First-principles data

crystal  symmetry  case  functional  theoretical band gap [eV]
PtAg3  P63/mmc, no. 194  unrelaxed symmetry: Cmcm  r2SCAN+SOC  0.00